Simulation summary

With PBE0-D3(BJ), we obtain for gaseous NbCl4(OtBu) a dipole moment of 5.22 D, a HOMO energy of -8.33 eV, a calculated HOMO-LUMO gap of 4.64 eV, a zero-point energy of 344.3 kJ/mol, a standard entropy at 298 K of 518 J/(mol K) and a harmonic wavenumber of the strongest infrared band of 1041 cm-1.